Calculated properties

Formula, Symmetry, Method, Result
Ta4Nb3V, P4/mmm, DFT (r2SCAN), calculated band gap with spin-orbit coupling 0.00 eV
Bi2MoO6, P4_2/mnm, r²SCAN + SOC, valence spin splitting 0.00 meV; valence spin splitting coefficient α 0.00 eV Å; conduction spin splitting 0.00 meV; conduction spin splitting coefficient α 0.00 eV Å
CaPtAgGa2, P4/nmm, DFT (r2SCAN), width of hyperbolic range 0.00 eV; mean interband ε2 from 800 to 2500 nm 39
Pr3Pt3Sb4, I-43d, DFT (r2SCAN), mean Bader charge (Pr) 1.64 e; mean Bader charge (Pt) -1.29 e; mean Bader charge (Sb) -0.26 e
La2Au3Sb, Pmm2, DFT (r2SCAN), plasma frequency 3.01 eV; rms Fermi velocity 4.48 ×10⁵ m/s; resistivity times mean free path 26.2 ×10⁻¹⁶ Ω m²; lowest plasma frequency 1.91 eV; highest plasma frequency 3.53 eV; resistivity times mean free path along best axis 19.4 ×10⁻¹⁶ Ω m²
YRh2Al10, Cmcm, DFT (r2SCAN), mean Bader basin volume (Y) 15.8 Å³; mean Bader basin volume (Rh) 34.5 Å³; mean Bader basin volume (Al) 12.4 Å³
Nb3GaC, Cmcm, DFT (r2SCAN), elastic constant (C44) 107 GPa; elastic constant (C55) 124 GPa; elastic constant (C66) 155 GPa
CdSnGeAsP, P1, DFT (r2SCAN), colour CIELAB (L*) 73; colour CIELAB (a*) 1; colour CIELAB (b*) 0.00; colour CIELAB (C*) 1